OH/NH-terminated β-Si₃N₄(0001) (6.0 OH nm⁻², 6.0 NH nm⁻²), band of the symmetric C-H stretch of CH3 bonded to N (6 modes per cell) at the reacting site after the step O-H* + Hf(NMe2)4 → O-Hf(NMe2)3* + HNMe2, cell area 1.5 nm² by DFT (PBEsol) (remark: such values missed their lab check in r2SCAN+rVV10; the product may have lower forms) -> harmonic wavenumber (intensity-weighted mean) 2876 cm-1